Q: What does HSE give for scandium oxide [R3m, rhombohedral]?
A: The computed band gap E_g is 4.63 eV.
In the lab, Sc2O3 (Ia-3) shows a band gap of 5.7 eV.

Task: estimate the GGA-PBEsol result for Al2AsB6P7 [P3m1, trigonal].
Answer: computed band gap E_g 0.00 eV

Task: estimate the r²SCAN result for AgAlCu2 [P3m1, trigonal].
Answer: computed band gap E_g 0.00 eV

Q: What does HSE06@PBE give for Ba2HfO4 [I4/mmm, tetragonal]?
A: The computed band gap E_g is 4.98 eV.

Task: estimate the GW (G0W0 from PBE) result for w-BN [P63mc] (+2% biaxial strain in the (0001) plane).
Answer: computed band gap E_g 6.89 eV
In experiments on unstrained BN (hexagonal, P63/mmc), the band gap is 5.8 eV (direct).

Task: estimate the HSE06@PBE result for As6Ga5In [P31m, trigonal].
Answer: computed band gap E_g 0.95 eV

Task: estimate the HSE06@PBE result for InGa2Al3N6 [Cm] (+2.4% biaxial strain in the (010) plane).
Answer: computed band gap E_g 2.72 eV

Q: What does r²SCAN give for MgGeAs2 [I-42d]?
A: The computed band gap E_g is 1.19 eV.

Q: What does GGA-PBE give for NSW4 [I-4m2, tetragonal]?
A: The computed band gap E_g is 0.00 eV.

Q: What does GW (G0W0 from PBE) give for A-type yttrium oxide?
A: The computed band gap E_g is 5.84 eV.
When Y2O3 (Ia-3) is measured, the band gap is 5.6 eV (approximate).

Task: estimate the GW (G0W0 from LDA) result for cuprite cuprous oxide.
Answer: computed band gap E_g 1.37 eV
When it is measured, the band gap is 2.1 eV (direct).

Task: estimate the HSE06@PBE result for orthorhombic tridymite (silica) [C222_1, orthorhombic] (+3% strain along [010], no Poisson relaxation).
Answer: computed band gap E_g 7.33 eV
Experiment gives unstrained SiO2 (quartz, P3121) a band gap of 9.0 eV (approximate).

Task: estimate the HSE06@PBE result for beryllium chloride [P-3m1, trigonal] (+1.6% [1-100] uniaxial strain).
Answer: computed band gap E_g 7.13 eV

Q: What does GGA-PBE give for SrCaZr2O6 [P4/mmm]?
A: The computed band gap E_g is 3.33 eV.

Task: estimate the HSEsol result for AlHfN3Zr [P3m1, trigonal] (constrained to the HfZrCrN3 lattice).
Answer: computed band gap E_g 0.00 eV

Task: estimate the r²SCAN+D3(BJ) result for Hg3S2Te [I-4m2].
Answer: computed band gap E_g 0.00 eV